| Compound | Symmetry | Theory | R2SCAN gap with the coupling [eV] |
|---|---|---|---|
| Ba3SrPtBi2 | Immm | r2SCAN + SOC | 0.06 |
| C15H14F2O3S | P-1 | r2SCAN + SOC | 4.09 |
| RbYSe4 | P4/nbm | r2SCAN + SOC | 0.77 |
| Rb3GePSe7 | P-1 | r2SCAN + SOC | 1.87 |
| La4MgTe7 | Cm | r2SCAN + SOC | 0.53 |
| SrCeO3 | Pnma | r2SCAN + SOC | 2.39 |
| Ba2SeF2 | I4/mmm | r2SCAN + SOC | 3.11 |
| Rb4CuAuP2 | C2/m | r2SCAN + SOC | 1.15 |
| C16H14N4O2S | P-1 | r2SCAN + SOC | 2.88 |
| LiAsSeS | Pm | r2SCAN + SOC | 0.30 |
| C2H6Ag2N12 | C2/c | r2SCAN + SOC | 0.79 |
| Fr2AgBi | Cmcm | r2SCAN + SOC | 0.65 |
| Sr4Al6MoO16 | I-4m2 | r2SCAN + SOC | 3.93 |
| (XeF2)(IF5) | I4/m | r2SCAN + SOC | 3.63 |
| Ra2AgScO4 | P4/mmm | r2SCAN + SOC | 2.38 |
| ZnGeSe2 | P3m1 | r2SCAN + SOC | 1.26 |